First-principles data

r2SCAN+rVV10 run on (Y, Nb)-codoped t-HfO₂ (P42/nmc) with dopants on 12.5% and 12.5% of cation sites, respectively, stress-free, one quasi-random Hf24Y4Nb4O64 cell finished: ECN(O) = 3.1, average first-shell bond length of O = 2.123 angstrom
CCSD(T)//ωB97X-D3(BJ) run on gas-phase dissociative electron attachment e⁻ + SiMe3(OH) → SiMe3⁻ + OH (remark: not checked against measurements) finished: Eth (thermochemical, 0 K) = 4.71 eV